First-principles data

Calculations on Cs₃Ce₃SnSe₈ (R3̄m) with r²SCAN+rVV10 yield a modulus of the Ce atomic spin moment with SO coupling of 0.81 Bohr magnetons and a total spin moment (SOC included) of 2.38 μB per formula unit.

With r²SCAN, we obtain for NbVW₂ (F4̄3m) an ε_2 at 0.5 eV excluding the intraband (Drude) term of 53, an ε_2 at 0.75 eV excluding the intraband (Drude) term of 29, an ε_2 at 1 eV excluding the intraband (Drude) term of 22, an ε_2 at 1.25 eV excluding the intraband (Drude) term of 25, an ε_2 at 1.5 eV excluding the intraband (Drude) term of 27 and an ε_2 at 2 eV excluding the intraband (Drude) term of 24.

With r²SCAN, we obtain for AgAu5Si (P4/mmm) a volume of 17.6 A^3/atom.

Calculations on La2PdSe3 (Pnma) with r²SCAN+rVV10 yield an energy spacing of the two uppermost valence bands of 0.00 eV.

Calculations on Sc8CoAl2 (Immm) with r²SCAN yield a closest Sc–Co contact distance of 2.49 Å, a closest Sc–Al contact distance of 3.04 Å and a nearest-neighbour Sc–Sc distance of 3.05 Å.

Calculations on BaMnF₆ (R3̄) with r²SCAN+U yield a μ_0M_s of 0.30 T.

Calculations on Na₃Sr₂EuBiP₂ (Amm2) with HSE yield a calculated band-gap energy of 1.03 eV.

Calculations on AgCu2SiSe4 (I-42m) with r²SCAN yield a reflectance at 450 nm of 25 %, a reflectance at 550 nm of 18 %, a reflectance at 633 nm of 13 % and a reflectance at 650 nm of 12 %.